Simulation summary

* SnTiO$_3$ in #2, bismuth substitutional on tin (BiSn), 1 in 6: DD-RSH-CAM net spin magnetisation per cell 1 μB, largest on-site spin moment 0.894 μB
* La$_4$CuO$_7$ in #12, hafnium substitutional on lanthanum (HfLa) (8-fold site), 12.5% Hf: DFT-PBEsol electronic density of states near the Fermi level (within about 0.4 eV) 0.100 states/eV per atom
* CaCu$_2$Al(11$\bar{2}$0) surface in #160, 10.4 Å film: DFT-r2SCAN electronic density of states near the Fermi level (within about 0.2 eV) 0.510 states/eV per atom
* ScCu$_2$Si$_2$ in #139, neutral missing copper atom (VCu), 25-atom cell: mBEEF electronic density of states near the Fermi level (within about 0.4 eV) 0.253 states/eV per atom
* Mn$_2$Ge in #194, silver substitutional on manganese (AgMn) (11-fold site), 8.33% Ag: PBEsol+DMFT maximum long-time d-shell magnetic moment in the paramagnetic phase 3.393 μB, highest instantaneous on-site magnetic moment of the d electrons 3.579 μB
* Ti$_5$In in #189, neutral missing indium atom (VIn), 36-atom cell, In-rich: DFT-PBEsol defect formation energy 3.27 eV
* NiTe5 in P2/m: SevenNet-l3i5 (machine-learned potential) (remark: doubtful: it relaxed to a cell whose proportions differ from the given one's by over 8%) atomic volume 30.6 A^3/atom
* Si$_7$C in #121: DFT-HSE06 calculated band-gap energy 0.96 eV
* Rh$_3$GeBi$_2$(100) surface in #36, 11.6 Å film: DFT-r2SCAN nearest-neighbor distance averaged over all atoms 2.522 angstrom, film thickness t from the outermost nuclear positions 10.06 angstrom, shortest interatomic contact 2.390 angstrom
* BaRh$_2$GaAs(100) surface in #107, 6.3 Å film: DFT-r2SCAN surface energy σ 1.18 J/m2
* Mo$_3$Si$_4$ in #139: DFT-r2SCAN lattice parameter a 3.184 angstrom, cell parameter along the c axis 18.90 angstrom
* Pt$_2$NiCuAl$_6$ in #156: DFT-PBEsol calculated band-gap energy 0.00 eV
* LaPt in #63: PET-OMat-S (machine-learned potential) atomic volume 25.5 A^3/atom
* LaFeO3 in Pnma, Br substituting for O (5-fold site), 1 in 24: DFT-PBEsol lattice parameter a 5.465 angstrom, b-axis lattice constant 7.847 angstrom, cell parameter along the c axis 5.500 angstrom, average nearest-neighbor distance at the 2-coordinate dopant site 2.288 angstrom, volumetric strain based on volume per atom 5.989 %
* TeSe$_2$ in #12, 2D sheet, 4 layers: GW (G₀W₀@r2SCAN) calculated band-gap energy 1.09 eV
* YbCu$_2$Si$_2$(100) surface in #139, 7.8 Å film: DFT (LDA) vacuum work function 4.39 eV
* In$_2$GaTe$_3$(100) surface in #12, 6.4 Å film: DFT-r2SCAN electronic density of states near the Fermi level (within about 0.2 eV) 0.382 states/eV per atom
* Zr3RhPd2Al3 in P-62m, (10-10) surface, 18.5 Å film: DFT-PBEsol vacuum work function 3.82 eV
* BaPdSn3, (100) film, about 10 Å thick, with Au for the outermost Pd: DFT-HSE06 (remark: doubtful) electronic density of states near the Fermi level (within about 0.2 eV) 0.240 states/eV per atom
* Cs$_8$S$_2$TeSe in #12: r2SCAN+D3(BJ) (remark: doubtful: it includes the strain energy of another functional's geometry) formation energy -1.27 eV atom⁻¹
* LaNi$_6$Cu$_6$ in #12: DFT-HSE06 electronic density of states near the Fermi level (within about 0.4 eV) 0.396 states/eV per atom
* TiV$_5$Pd$_3$ in #42: MACE-MPA-0 (machine-learned potential) (remark: doubtful: it relaxed to a cell whose proportions differ from the given one's by over 8%) formation energy -0.12 eV atom⁻¹
* Hf$_3$ZrS$_7$Te in #156, tantalum substitutional on zirconium (TaZr), 1 in 4: r2SCAN+D3(BJ) electronic density of states near the Fermi level (within about 0.4 eV) 0.214 states/eV per atom
* RuSn2 in I4/mcm, Mn substituting for Ru, 1 in 8: DFT-r2SCAN energy of substitution -0.15 eV